First-principles data

We ran HSE06 hybrid DFT on Te on Sb's site next to a vacancy of Sb in zinc-blende GaSb [F-43m] (remark: Te_Sb–v_Sb can rearrange into a lower defect) and found that its metastable E(−/2−) - E$_{VBM}$ is 0.52 eV and its metastable E$_{CBM}$ - E(−/2−) is 0.23 eV.